Simulation summary

r²SCAN ΔSCF run on rutile TiO2 (P42/mnm), Al on Ti's site, charge -1, atom: Ti with 6 O at 1.92 to 2.06 Å, 3.5 Å from the defect (remark: such values missed their lab check, which had only other elements) finished: Ti 2p core-level shift (CLS) referenced to the ideal bulk crystal = -0.02 eV, Ti 2p initial-state CLS vs. defect-free bulk = -0.05 eV, final-state contribution to the Ti 2p core-level shift relative to the perfect crystal = 0.03 eV
r²SCAN ΔSCF run on monoclinic ZrO₂(010) sandwiched between TiN(001) electrodes with an excess of 5.5 O atoms/nm², Ti atom (bonded to 1 O at 1.76 Å and 5 N at 2.04 to 2.31 Å; bonded to the added O; in the electrode's outer plane) at interstitial O (1.8 Å into the monoclinic ZrO2(010) from the electrode's outer plane) in a stack (remark: atoms' shifts narrowly missed their lab check; one small model of the interface; includes a wider rearrangement of the stack) finished: XPS binding-energy shift of Ti 2p from the same atom's defect-free value = -0.14 eV
r²SCAN ΔSCF run on MIM capacitor with TiN(001) electrodes, amorphous HfO₂ and amorphous SiO₂ dielectrics and 1.7 added O per nm², Ti atom (bonded to 1 O at 1.89 Å and 6 N at 2.05 to 2.34 Å; bonded to the added O; 2.1 Å into the electrode from the electrode's outer plane against the amorphous HfO2) at interstitial O (3.2 Å into the electrode from the electrode's outer plane against the amorphous HfO2) in a stack (remark: atoms' shifts narrowly missed their lab check; one small model of the interface) finished: XPS binding-energy shift of Ti 2p from the same atom's defect-free value = 0.28 eV
PBEsol ΔSCF on r²SCAN geometries run on amorphous HfO2 between TiN(001) electrodes with 5.2 more O per nm², Ti atom (bonded to 5 N at 2.05 to 2.13 Å; 2.2 Å from the defect's centre; 2.0 Å into the electrode from the electrode's outer plane) at an N vacancy (4.3 Å into the electrode from the electrode's outer plane) in a stack (remark: atoms' shifts narrowly missed their lab check; one small model of the interface; the stack has a lower, rebuilt form; includes a wider rearrangement of the stack) finished: XPS binding-energy shift of Ti 2p from the same atom's defect-free value = -0.45 eV, initial-state component of the Ti 2p CLS vs. the same atom in the defect-free cell = -0.38 eV, core-hole screening contribution to the Ti 2p shift with respect to the same atom in the absence of the defect = -0.07 eV